Computed values

We ran HSE06 on GaNbO4 (P-4m2) and found that its theoretical band gap is 3.74 eV. When tetragonal BaTiO3 (P4mm) (at 2 GPa) is calculated with rSCAN, the theoretical band gap is 2.37 eV. Measurements on BaTiO3 (perovskite, P4mm) at ambient pressure find a band gap of 3.3 eV (approximate). We ran HSE06@PBE on Sr2BiNbO6 (I4/m) (at 7.5 GPa) and found that its theoretical band gap is 3.29 eV. We ran TPSS on ZrO2 (Fm-3m) and found that its theoretical band gap is 3.60 eV. Experimentally, ZrO2 (Fm-3m) has a band gap of 6.1 eV (cubic, direct).